Simulation summary

r²SCAN+rVV10//rev-vdW-DF2 run on the reaction NH* → H* + N* on Mo(111) (remark: not checked against measurements) finished: energy change of the surface reaction, each species adsorbed on its own = -0.41 eV
optB88-vdW//rev-vdW-DF2 run on dissociation of adsorbed CH2NH2 into adsorbed CH2NH and H on Ru(0001) (remark: not checked against measurements) finished: energy change of the surface reaction, each species adsorbed on its own = -0.22 eV